Calculated properties

Crystal & System & Method & Remark & Reverse activation barrier from the separately adsorbed products [eV] \\
\hline
dissociation of adsorbed Ir(CO) into adsorbed Ir and adsorbed CO on Al/Ir-terminated IrAl(110) precovered with 6.8 Al(CH$_{3}$)/nm² & 1.02 nm² cell & RPBE//rev-vdW-DF2 & the layer rearranges into a higher form than its reference, and a lower one may exist; the barrier may be too high, as the path starts above the reactants' lowest state & 1.11 \\
Al(CH$_{3}$)$_{3}$* → Al(CH$_{3}$)$_{2}$* + CH$_{3}$* on Al-terminated Al$_{3}$Ta(110) with 3.6 N(CH$_{3}$)$_{2}$ nm⁻² preadsorbed & 1.4 nm² cell & optB88-vdW//rev-vdW-DF2 & the same calculation in rev-vdW-DF2 missed its lab check on clean surfaces' barriers; the layer rearranges into a higher form than its reference, and a lower one may exist; the saddle has no imaginary mode on a rigid slab; the barrier may be too low, as DFT didn't follow the whole path; the saddle is mainly another motion than the bond's breaking & 1.01 \\